DFT results

According to RPBE//rev-vdW-DF2, cyclo[C(CH2CH3)CHCH(O)CHCH]* + O* → cyclo[C(CHCH3)CHCH(O)CHCH]* + OH* on Ru(10-11) has an activation barrier from the separately adsorbed reactants of 1.42 eV.